Calculated properties

aqueous Ge–Si hydrolysis (cluster: GeH(SiH3)2-SiH3, model for: SiGe, reagent: H2O, assisting species: NH3), 3 additional explicit water molecules, 1 M etchant, direct pathway without adduct formation
functional: ωB97M-V/C-PCM//B3LYP-D4
remark: this method missed its lab check
G_rel of the reactant complex (RC) at 25 °C, with the infinitely separated reactants set to zero: 34.5 kJ mol⁻¹
ΔG_TS1 vs. isolated reactants (Ge-O forms, Ge-Si breaks, H transfer, 25 °C): 182.9 kJ mol⁻¹
relative free energy of the post-cleavage intermediate carrying a new group on its center (25 °C, sum of isolated reactants set to zero): 159.3 kJ mol⁻¹
relative free energy of the second transition structure (H transfer) at 25 °C, with the sum of the isolated reactants set to zero: 166.6 kJ mol⁻¹
Gibbs free energy of the product complex relative to the separated reactants at 25 °C: 46.9 kJ mol⁻¹

cleavage of the Si–O bond by aqueous F⁻ in the SiF3-OSi(OH)3 cluster model of SiO2, no additional explicit H2O molecules, 1 mol/L etchant, associative route
functional: r2SCAN-D4/SMD//B3LYP-D4
remark: this method missed its lab check; with so few waters the separated reactants lie too high, so the etchant seems too reactive
G_rel of the reactant complex (RC) at 25 °C, with the infinitely separated reactants set to zero: -62.4 kJ mol⁻¹
Gibbs free energy of the first transition state (Si-F bond formation) relative to the separated reactants at 25 °C: -58.3 kJ mol⁻¹
G(adduct intermediate) − G(separated reactants) at 25 °C: -119.5 kJ mol⁻¹
Gibbs free energy of the product complex relative to the separated reactants at 25 °C: 21.5 kJ mol⁻¹

breaking of the Al-O bond in a cluster model of Al2O3, AlF2(H2O)-OAl(OH)2(H2O), on reaction with H3PO4 in the aqueous phase, 3 additional explicit water molecules, 1 M etchant, pathway in which the metal first binds the incoming group
functional: PBE0-D3(BJ)/SMD//B3LYP-D4
remark: this method missed its lab check; includes the metal's uptake of water; the metal may hold too few waters; forms with a further bridge, which can be much lower, were left out
G_rel of the reactant complex (RC) at 25 °C, with the infinitely separated reactants set to zero: -40.0 kJ mol⁻¹
Gibbs free energy of the first transition state (Al-O bond formation) relative to the separated reactants at 25 °C: -13.3 kJ mol⁻¹
relative Gibbs energy ΔG of the intermediate (bond uncleaved, incoming non-water group bound to the metal, 25 °C, separated reactants as zero): -54.0 kJ mol⁻¹
Gibbs free energy of the product complex relative to the separated reactants at 25 °C: -47.6 kJ mol⁻¹

cleavage of the Si–Ge bond by aqueous F⁻ in the Si(GeH3)(OH)2-GeH3 cluster model of SiGe, no additional explicit H2O molecules, 1 mol/L etchant, associative route
functional: ωB97M-V/C-PCM//B3LYP-D4
remark: this method missed its lab check; with so few waters the separated reactants lie too high, so the etchant seems too reactive
G_rel of the reactant complex (RC) at 25 °C, with the infinitely separated reactants set to zero: -40.8 kJ mol⁻¹
Gibbs free energy of the first transition state (Si-F bond formation) relative to the separated reactants at 25 °C: -24.4 kJ mol⁻¹
ΔG for forming the first intermediate, an adduct, from the separate reactants at 25 °C: -63.5 kJ mol⁻¹
ΔG(IM2) relative to isolated reactants (bond cleaved, new group on central atom, T = 25 °C): -80.2 kJ mol⁻¹
free energy of the H-transfer transition state TS3 relative to the isolated reactants at 25 °C: -62.1 kJ mol⁻¹
Gibbs free energy of the product complex relative to the separated reactants at 25 °C: -115.4 kJ mol⁻¹

the aqueous oxidation of the Si-H bond of Si(OSiH3)2(SiH3)-H (a cluster model of silicon's native oxide) by H2O2 with F⁻, 3 further explicit waters, etchant at 1 mol/L, its parts already together, multistep oxidation
functional: ωB97M-V/SMD//B3LYP-D4
remark: this method missed its lab check
G_rel of the reactant complex (RC) at 25 °C, with the infinitely separated reactants set to zero: 33.8 kJ mol⁻¹
ΔG at 25 °C from the separated reactants to the first transition state (Si–O bond formation with hydrogen transfer): 48.2 kJ mol⁻¹
G(adduct intermediate) − G(separated reactants) at 25 °C: 42.1 kJ mol⁻¹
G_rel of TS2 (H–O formation + Si–H scission + O–O scission + H transfer, 25 °C, zero at isolated reactants): 89.2 kJ mol⁻¹
Gibbs free energy of the product complex relative to the separated reactants at 25 °C: -435.5 kJ mol⁻¹

breaking of the Si-O bond in a cluster model of SiO2, Si(OH)3-OSi(OH)2F, on reaction with H3PO4 in the aqueous phase, microsolvated by 3 extra waters, 1 mol/L etchant, associative route
functional: ωB97M-V/SMD//B3LYP-D4
remark: this method missed its lab check
G_rel of the reactant complex (RC) at 25 °C, with the infinitely separated reactants set to zero: 6.3 kJ mol⁻¹
free energy of TS1 with respect to the isolated reactants at 25 °C (Si–O formation with 2 H transfers): 65.1 kJ mol⁻¹
ΔG for forming the first intermediate, an adduct, from the separate reactants at 25 °C: 34.1 kJ mol⁻¹
relative free energy at 25 °C of the adduct formed as the second intermediate, with the sum of the isolated reactants set to zero: 55.2 kJ mol⁻¹
TS3 free energy vs. free reactants (H transfer with Si-O bond rupture, 25 °C): 72.0 kJ mol⁻¹
Gibbs free energy of the product complex relative to the separated reactants at 25 °C: 18.8 kJ mol⁻¹

aqueous HF cleaving the Si-O bond of Si(C(CH3)3)(OH)2-OSiH3 (low-k film or silane monolayer, cluster model), microsolvated by 3 extra waters, 1 mol/L etchant, associative route
functional: PBE0-D3(BJ)/SMD//B3LYP-D4
remark: this method missed its lab check
G_rel of the reactant complex (RC) at 25 °C, with the infinitely separated reactants set to zero: 14.9 kJ mol⁻¹
ΔG at 25 °C from the separated reactants to the first transition state (Si–F bond formation with hydrogen transfer): 81.1 kJ mol⁻¹
ΔG for forming the first intermediate, an adduct, from the separate reactants at 25 °C: 73.9 kJ mol⁻¹
relative free energy at 25 °C of the adduct formed as the second intermediate, with the sum of the isolated reactants set to zero: 64.5 kJ mol⁻¹
Gibbs free energy of the product complex relative to the separated reactants at 25 °C: 6.3 kJ mol⁻¹

Si–O bond cleavage in Si(OSiH3)2(OH)-OSiH3 (a cluster model of SiO2) by H3PO4 together with H3O⁺ in aqueous solution, explicit solvation by 3 extra waters, 1 molar etchant in preassociated form, associative channel
functional: ωB97M-V/SMD//B3LYP-D4
remark: this method missed its lab check
G_rel of the reactant complex (RC) at 25 °C, with the infinitely separated reactants set to zero: 33.0 kJ mol⁻¹
Gibbs free energy of the first transition state (Si-O bond formation) relative to the separated reactants at 25 °C: 60.4 kJ mol⁻¹
ΔG for forming the first intermediate, an adduct, from the separate reactants at 25 °C: 54.5 kJ mol⁻¹
relative free energy of the second transition structure (H transfer) at 25 °C, with the sum of the isolated reactants set to zero: 78.7 kJ mol⁻¹
relative free energy at 25 °C of the adduct formed as the second intermediate, with the sum of the isolated reactants set to zero: 72.8 kJ mol⁻¹
free energy of adduct intermediate IM3 with respect to the isolated reactants at 25 °C: 69.6 kJ mol⁻¹

aqueous oxidation of the Si-Si bond of Si(NH2)3-SiH3 (a cluster model of silicon-rich nitride) by H2O2, reactants plus 3 explicit H2O, etchant conc. 1 M, multistep oxidative route
functional: ωB97M-V/C-PCM//B3LYP-D4
remark: this method missed its lab check
G_rel of the reactant complex (RC) at 25 °C, with the infinitely separated reactants set to zero: 20.8 kJ mol⁻¹
Gibbs free energy of the first transition state (Si-O bond formation) relative to the separated reactants at 25 °C: 52.6 kJ mol⁻¹
G(adduct intermediate) − G(separated reactants) at 25 °C: -3.6 kJ mol⁻¹
ΔG(TS2) vs. separated reactants (Si–O forming, Si–Si and O–O breaking, 25 °C): 40.5 kJ mol⁻¹
Gibbs free energy of the product complex relative to the separated reactants at 25 °C: -571.3 kJ mol⁻¹

F⁻-induced Ge-H bond rupture in the GeH(SiH3)2-H cluster of SiGe, with NH4⁺, in water, 3 extra explicit H2O, [preassociated etchant] = 1 M, direct route, no adduct
functional: LC-ωPBE-D3(BJ)/SMD//B3LYP-D4
remark: this method missed its lab check
G_rel of the reactant complex (RC) at 25 °C, with the infinitely separated reactants set to zero: 29.9 kJ mol⁻¹
Gibbs energy of the transition state relative to the separated reactants (Ge-F forms, Ge-N forms, Ge-H breaks and H transfer, 25 °C): 154.7 kJ/mol
Gibbs free energy of the product complex relative to the separated reactants at 25 °C: 60.6 kJ mol⁻¹

Si-Si bond cleavage in Si(SiH3)F2-SiH3 (a cluster model of silicon) by F⁻ in aqueous solution, microsolvated by 6 extra waters, 1 mol/L etchant, associative route
functional: ωB97M-V/SMD//B3LYP-D4
remark: this method missed its lab check
G_rel of the reactant complex (RC) at 25 °C, with the infinitely separated reactants set to zero: 6.8 kJ mol⁻¹
Gibbs energy of the first transition state relative to the separated reactants (Si-F forms and Si-O forms, 25 °C): 40.9 kJ/mol
ΔG for forming the first intermediate, an adduct, from the separate reactants at 25 °C: 5.6 kJ mol⁻¹
Gibbs energy change from the separated reactants to transition state 2 (Si–Si bond scission) at 25 °C: 43.4 kJ mol⁻¹
ΔG(IM2) relative to isolated reactants (bond cleaved, new group on central atom, T = 25 °C): 26.0 kJ mol⁻¹
free energy of the H-transfer transition state TS3 relative to the isolated reactants at 25 °C: 27.7 kJ mol⁻¹

aqueous Ge–Si hydrolysis (cluster: GeH2(OH)-SiH3, model for: SiGe, reagent: H2O, assisting species: NH3), 3 additional explicit water molecules, 1 M etchant, direct pathway without adduct formation
functional: ωB97M-V/SMD//B3LYP-D4
remark: this method missed its lab check
G_rel of the reactant complex (RC) at 25 °C, with the infinitely separated reactants set to zero: 24.3 kJ mol⁻¹
ΔG_TS1 vs. isolated reactants (Ge-O forms, Ge-Si breaks, H transfer, 25 °C): 125.4 kJ mol⁻¹
relative free energy of the post-cleavage intermediate carrying a new group on its center (25 °C, sum of isolated reactants set to zero): 111.6 kJ mol⁻¹
relative free energy of the second transition structure (H transfer) at 25 °C, with the sum of the isolated reactants set to zero: 123.7 kJ mol⁻¹
Gibbs free energy of the product complex relative to the separated reactants at 25 °C: -1.8 kJ mol⁻¹